Calculated properties

| compound | symmetry | method | magnetization M [μB per atom] |
|---|---|---|---|
| AuPd₅Ti₆ | Cmmm | r²SCAN | 0.00 |
| Pa₃K₅Te₈ | R-3m | r²SCAN+rVV10 | 0.00 |